Task: estimate the PET-OMAD-S (machine-learned potential) result for ZrW2C3 (Immm) (remark: without LO-TO splitting).
Answer: highest optical phonon frequency at Γ 674 cm⁻¹

Q: What does GGA-PBEsol give for InScGe$_{2}$O$_{7}$ (C2/m) (C2 order with 67% unlike pairs)?
A: The relative energy vs. the C2 ordering with 100% heteroatomic pairs is -2.192 meV atom⁻¹.

Task: estimate the DD-PBE0 result for ScSiSe$_{3}$ (P$\bar{3}$1m) (on the lattice of ScSiTe3).
Answer: calculated band-gap energy 2.39 eV

Q: What does GGA-PBEsol give for HgTl$_{2}$PbBr$_{4}$ (C2/m) (-1.5% biaxial strain in the (100) plane)?
A: The m$_{e}$* is 0.29 m0.

Task: estimate the evGW0@r2SCAN result for CsAlS2 (C2/c) (-2.25% uniaxial strain along [010], other dimensions held).
Answer: calculated band-gap energy 5.70 eV

Q: What does GGA-PBEsol give for C12H8AgN5O3 (C2)?
A: The hole effective mass (harmonic mean over directions) is 3.712 m0.

Task: estimate the HSE result for Mg$_{4}$Sn$_{3}$ (Immm) (at 1.5 GPa).
Answer: V/N 22.7 Å3/atom

Task: estimate the SevenNet-0 (machine-learned potential) result for argyrodite Li$_{6}$PSe$_{5}$Cl.
Answer: formation energy -0.95 eV/atom